Simulation summary

r2SCAN run on Co3Ir4Ru in P4/mmm, no. 123, (110) slab, 7.5 Å film (remark: doubtful) finished: surface energy γ = 2.78 J/m^2